{"formula": "Ga3BP3Sb", "sg": "Amm2", "xc": "r2SCAN", "formation energy per atom [eV per atom]": -0.28}
{"formula": "ScIr2In", "sg": "Fm-3m", "xc": "r2SCAN", "formation energy per atom [eV per atom]": -0.75}
{"formula": "RuAu3", "sg": "Pm-3m", "xc": "HSE06", "formation energy per atom [eV per atom]": 0.56}
{"formula": "Sb2S3", "sg": "P2_1/m", "xc": "LDA", "formation energy per atom [eV per atom]": -0.27, "experiment": "Sb2S3 (Pnma): formation enthalpy -36 kcal/mol (298 K)"}
{"formula": "LaNiAl3", "sg": "I4mm", "xc": "SOGGA", "formation energy per atom [eV per atom]": -0.52}
{"formula": "Pd4Pt2Ge3", "sg": "Amm2", "xc": "PET-OMat-S (machine-learned potential)", "formation energy per atom [eV per atom]": -0.50}
{"formula": "orthorhombic-I HfO2", "sg": "Pbca", "xc": "PBEsol", "formation energy per atom [eV per atom]": -3.55, "experiment": "HfO2 (phase not stated): formation enthalpy -271 kcal/mol (298 K)"}
{"formula": "CsInSe2", "sg": "C2/c", "xc": "PBEsol+D3(BJ)", "formation energy per atom [eV per atom]": -0.88}
{"formula": "NaCaYF6", "sg": "P3", "xc": "PBEsol", "formation energy per atom [eV per atom]": -3.80}
{"formula": "PtRh2Zn", "sg": "Cmmm", "xc": "r2SCAN", "formation energy per atom [eV per atom]": -0.23}
{"formula": "CaRu2Zn2B", "sg": "P4/mmm", "xc": "r2SCAN", "formation energy per atom [eV per atom]": -0.27}
{"formula": "LiBS2", "sg": "I-42d", "xc": "HSE06", "remark": "doubtful: it includes the strain energy of another functional's geometry", "formation energy per atom [eV per atom]": -0.88}
{"formula": "SiAsH", "sg": "R3m", "xc": "r2SCAN+D3(BJ)", "formation energy per atom [eV per atom]": -0.03}
{"formula": "Zn2Sn2Bi3As", "sg": "C2", "xc": "HSE06", "formation energy per atom [eV per atom]": -0.03}
{"formula": "Fr4ZnSb2", "sg": "R-3m", "xc": "PBEsol+SOC", "formation energy per atom [eV per atom]": -0.38}
{"formula": "ordered W0.375Mo0.625", "sg": "Fmmm", "xc": "PBEsol", "formation energy per atom [eV per atom]": 0.00}
{"formula": "ScAlGe", "sg": "P-62m", "xc": "PBEsol", "formation energy per atom [eV per atom]": -0.59}
{"formula": "SrCdZn2Sn", "sg": "Imm2", "xc": "PET-MAD-S 1.6 (machine-learned potential)", "formation energy per atom [eV per atom]": -0.31}
{"formula": "LiCdAlS3", "sg": "Cm", "xc": "PBEsol", "formation energy per atom [eV per atom]": -1.05}
{"formula": "K3Na3SbAs2H3", "sg": "R3", "xc": "r2SCAN+D3(BJ)-ATM", "remark": "doubtful: it includes the strain energy of another functional's geometry", "formation energy per atom [eV per atom]": -0.42}
{"formula": "HfNb3PtIn", "sg": "P1", "xc": "rMS-RPBEl", "remark": "doubtful: it includes the strain energy of another functional's geometry", "formation energy per atom [eV per atom]": -0.28}
{"formula": "ordered Cs0.5Na0.5MgP", "sg": "P4mm", "xc": "BEEF-vdW", "formation energy per atom [eV per atom]": -0.61}
{"formula": "SrMgIrGa", "sg": "R3m", "xc": "r2SCAN-L", "formation energy per atom [eV per atom]": -0.44}
{"formula": "Cs3RbTlBr5", "sg": "P1", "xc": "MACE-MPA-0 (machine-learned potential)", "formation energy per atom [eV per atom]": -1.73}